Compound; Symmetry; Method; θ_CW [K]
monoclinic SrFe2O4; P21/m, no. 11; r²SCAN; -444